DFT results

| crystal | symmetry | system | theory | result |
|---|---|---|---|---|
| CoNi3Zn | P21/m, No. 11 | - | r2SCAN meta-GGA | average QTAIM charge of Co 0.13 e; average QTAIM charge of Ni -0.13 e; average QTAIM charge of Zn 0.26 e |
| LaScO2S | P4mm, No. 99 | - | HSE06 hybrid DFT | computed bandgap energy 4.4 eV |
| CsKCl6 | P2/m | - | r²SCAN+rVV10 | convex hull distance ΔE_hull 25 meV atom⁻¹; cohesive energy 2.48 eV atom⁻¹; D_calc 2.81 g/cm³ |
| Sr2LaTe3 | P-3m1, No. 164 | - | r²SCAN+rVV10 | real part of the dielectric constant at a wavelength of 633 nm 2.5; imaginary permittivity ε″ at 633 nm 1.5 |
| SrCuNiF6 | C2, No. 5 | - | r²SCAN+U | ΔE to next VB (same spin) 0.75 eV |
| LaRh2Cu2B | Cmm2, No. 35 | - | r2SCAN meta-GGA | average volume per atom 15 Å³/atom |
| BiCuSCl2 | Cmcm | - | r2SCAN meta-GGA | occupied S 3p band centre relative to the VBM -4.01 eV; number of 3p electrons per chlorine atom in filled states 5.5; occupied Cl 3p band centre relative to the VBM -4.09 eV |
| MnGeBr4 | C2/m, No. 12 | - | r²SCAN+U+rVV10 | shortest Mn–Br bond length 2.70 Å; shortest Ge–Br bond length 2.80 Å |
| Ba2Ge2Bi | P4/mbm, No. 127 | - | r²SCAN+rVV10 | 400–700 nm absorption cross section per volume of a sphere in water in the small-particle limit 18 μm²/μm³; 700–1350 nm absorption cross section per volume of a sphere in water in the small-particle limit 5.8 μm²/μm³ |
| Be2SnGeAs4 | I-4 | 119Sn Mössbauer spectrum | r2SCAN meta-GGA | Sn isomer shift relative to CaSnO3 or SnO2 1.78 mm/s; electric quadrupole splitting at the tin nucleus -0.01 mm/s; EFG Vzz (Sn) 0.073 ×10²¹ V/m²; ηQ(Sn) 0.00 |
| Zr5GeBi2 | Pbam | - | r2SCAN meta-GGA | number of 6s electrons per bismuth atom in filled states 1.5; normalized first moment of the occupied Bi 6s projected density of states about EF -11.95 eV; number of 6p electrons per bismuth atom in filled states 3.6; normalized first moment of the occupied Bi 6p projected density of states about EF -3.67 eV |
| La6PtP2Se3 | C2/m, No. 12 | - | r²SCAN+rVV10 | K0 72 GPa |